Q: What does r2SCAN with HSE06 band edges give for the H interstitial ($\mathrm{H_{i}}$) in SrLa$_2$S$_2$F$_4$ (I4/mmm) (in the growth that favours it most)?
A: The E$_f$(q = +1, E$_F$ = E$_{VBM}$) is -0.14 eV.

Q: What does r2SCAN with HSE06 band edges give for a C dopant on a N site (CN) in Ca$_2$NF (Fd-3m) (in the growth that favours it most) (remark: further charges may be stable)?
A: The E$_f$(q = +1, E$_F$ = E$_{VBM}$) is 0.87 eV.

Q: What does r2SCAN with HSE06 band edges give for F on O's site in aragonite CaCO3 (Pnma) (site 4c at 0.1 0.25 0.58, in the growth that favours it most) (remark: further charges may be stable)?
A: The E$_f$(q = +1, E$_F$ = E$_{VBM}$) is -0.97 eV.

Task: estimate the r2SCAN with HSE06 band edges result for a Li dopant on a Mg site (LiMg) in Mg$_3$HgO$_4$ (Cmmm) (site 4f at 0.25 0.25 0.5, in equilibrium with the phases into which the crystal would decompose).
Answer: E$_f$(q = 0, E$_F$ = E$_{VBM}$) 0.28 eV